| Formula | Symmetry | Case | Theory | Cell volume per atom [Å^3/atom] |
|---|---|---|---|---|
| zinc-blende BeSe | - | +1.5% biaxial strain in the (001) plane | r2SCAN | 17.6 |
| CaSnS2 | P4/mmm | -1.5% biaxial strain in the (001) plane | SevenNet-0 (machine-learned potential) | 24.1 |
| SrCa2N2 | P-3m1 | - | LDA | 17.5 |
| Cd3Ga3Sb3SeS2 | Cm | - | LDA | 26.6 |